Computed values

Task: estimate the r2SCAN+rVV10 result for the band of the N-C stretch of CH2 bonded to C and N (mixed with the rock of CH3 bonded to C; C-C stretch of CH3 bonded to C; the lower in wavenumber of 2 such; one mode per cell) at the reacting site before the step (O)2Hf(NEtMe)2* + H2O → (O)2Hf(NEtMe)(OH)* + HNEtMe (earlier: Hf(NEtMe)4 binds at O-H and loses NEtMe as HNEtMe, then the grafted group loses NEtMe as HNEtMe to another O-H) on amorphous SiO₂ surface with 4.1 OH groups per nm² (1.5 nm² surface cell) (remark: one small patch, and a learned potential made the glass).
Answer: bond length averaged over the stretching bonds 1.456 Å, interatomic force constant along the bond axis, from the Cartesian Hessian 18.8 eV/Å² and contribution of the assigned motion to the band 26 %